| formula | system | functional | remark | molecular adsorption energy (negative if bound) [eV] |
|---|---|---|---|---|
| bare W(110) surface | tetrakis(dimethylamido)hafnium adsorbed on a full inhibitor layer of (diethylamino)trimethylsilane (bound by SiMe3(NEt2) → SiC7H18N* + ½ H2; 2.0 per nm²), less one molecule per cell,, 1.48 nm² supercell | rev-vdW-DF2//r²SCAN+rVV10 | not checked against measurements | -1.32 |
| amorphous SiO₂ with 4.1 OH/nm² | (1,3-cyclohexadiene)(p-cymene)ruthenium adsorbed, 1.45 nm² supercell | optB88-vdW//r²SCAN+rVV10 | not checked against measurements; one patch of a glass that a learned potential made; the slab has a lower form | -1.56 |